| Crystal | Space group | System | Method | Result |
|---|---|---|---|---|
| AgAlSiS4 | Pc | - | GGA-PBE | atomic volume 22.5 Å^3/atom |
| Li3Mn2AsTe2 | P4/nmm | - | r²SCAN+rVV10 | crystallographic density Dx 4.31 g/cm³; formation energy with respect to competing phases 30 meV/atom; cohesion energy 3.31 eV/atom |
| Na2Li3AuSb2 | P6_3/mmc | spin-unpolarized | r2SCAN meta-GGA | bulk elastic modulus 29 GPa |
| PaSiN3 | Pnma | - | r2SCAN meta-GGA | net spin moment 0.00 μB/atom |
| TaBO4 | I4_1/amd | - | PBE0 | ΔHf -2.82 eV/atom |
| Sr3WO6 | Fm-3m | - | HSE06 hybrid DFT | theoretical minimum vertical gap between the valence and conduction bands 4.30 eV |
| Lu3CuZn2In3 | P-62m | - | r2SCAN meta-GGA | ΔHf -0.48 eV/atom |
| ReP2H8I6 | Fm-3m | - | r²SCAN+rVV10 | ΔHf -0.10 eV/atom |